Computed values

InAgZr$_6$ (space group #200) | DFT-HSE06 | calculated VBM–CBM gap 0.00 eV
Nb$_2$ZrCN$_2$ (space group #107) | rMS-RPBEl (remark: doubtful: it includes the strain energy of another functional's geometry) | formation energy from the elements -1.03 eV atom⁻¹
YLa (space group P-3m1) | DFT-PBEsol | out-of-plane (c-axis) ρλ product 9.658 10⁻¹⁶ Ω m² | Poisson's ratio (Hill) 0.287 | polycrystalline longitudinal elastic wave velocity v$_l$ 3.109 km s⁻¹ | speed of sound (shear waves, polycrystal) 1.698 km s⁻¹ | θ$_D$ from the mean sound velocity 176.1 K
ZnMgAu$_2$ (space group #123), lattice fixed to that of Au$_2$AgZn | DFT-r2SCAN | lowest q = 0 optical phonon frequency ν$_{opt}$ (minus sign if imaginary) 53.54 cm^-1
InGa3TeSeS2 (space group Cm) | PBEsol+D3(BJ) | atomic volume 24.5 Å³/atom
NiPtTi$_2$Ge$_2$ (space group #160), +1% [0001] uniaxial strain | DFT-PBEsol (remark: without LO-TO splitting) | highest-frequency Γ mode without LO–TO splitting 292 cm^-1
WPbBaO$_6$ (space group #149) | DFT-PBEsol (remark: doubtful) | hole eff. mass (directional harmonic avg.) 2.828 m₀
AuBa$_2$As (space group #225), lattice fixed to that of Ba$_2$AuSb | DFT-PBEsol | lowest q = 0 optical phonon frequency ν$_{opt}$ (minus sign if imaginary) 41.59 cm^-1
PdTiSi (space group #186) | PET-OMat-S (machine-learned potential) | atomic volume 15.4 Å³/atom
Ca2AuAs (space group R3m) | DFT (LDA) | formation energy from the elements -0.86 eV atom⁻¹
RbBrF$_2$ (space group #166) | vdW-DF3-opt1 | lowest q = 0 optical phonon frequency ν$_{opt}$ (minus sign if imaginary) 72.70 cm^-1
Y$_3$B$_2$ (space group #166) | r2SCAN+D3(BJ) | DOS near E$_F$ (about ±0.2 eV) 0.984 states/eV per atom
HgSc2Se2Te2 (space group C2) | evGW0@r2SCAN | calculated smallest direct gap 2.663 eV
Sc9Hf2Zr (space group Immm), -2.25% uniaxial strain along [010] | DFT-r2SCAN | DOS near E$_F$ (about ±0.4 eV) 1.492 states/eV per atom | E$_{strain}$ 1.222 meV atom⁻¹ | σ$_{uniaxial}$ (tensile > 0) -0.916 GPa
TlNaO$_2$ (space group #160) | SOGGA | formation energy from the elements -1.06 eV atom⁻¹
Ga$_4$InSb$_3$Te$_3$ (space group #25) | PET-OMat-S (machine-learned potential) | speed of sound (shear waves, polycrystal) 1.707 km s⁻¹ | θ$_D$ from the mean sound velocity 175.6 K
GaZn$_2$La$_3$ (space group #123) | SCAN+rVV10 | atomic volume 26.0 Å³/atom
NaTbO2 (space group I41/amd), +1% biaxial strain in the (001) plane, other dimensions held | PBEsol+U | net magnetization 1.50 μ_B/atom
Nb$_2$PbO$_6$ (space group #12), (001) in-plane biaxial strain of +3% | DFT-HSE06 | largest Pb–ligand distance in the first coordination shell 2.571 Å | perpendicular strain ε$_⊥$ along the (001) normal -2.718 %
TlGe$_2$Sb (space group #122) | DFT-PBEsol | atomic volume 29.8 Å³/atom
PtGeTe (space group Pmn21) | DFT-HSE06 | calculated VBM–CBM gap 0.00 eV
PdPt2Sb2 (space group R-3m), +2% uniaxial strain along [1-100], other dimensions held | optB86b-vdW | DOS near E$_F$ (about ±0.2 eV) 0.379 states/eV per atom
SnSi$_4$C$_5$ (space group #119) | PET-OMAD-S (machine-learned potential) (remark: without LO-TO splitting) | highest-frequency Γ mode without LO–TO splitting 856 cm^-1
BaMg3La2 (space group P4/mmm), -4.5% uniaxial strain along [110] | OFR2 | DOS near E$_F$ (about ±0.2 eV) 0.952 states/eV per atom | E$_{strain}$ 10.27 meV atom⁻¹ | σ$_{uniaxial}$ (tensile > 0) -2.068 GPa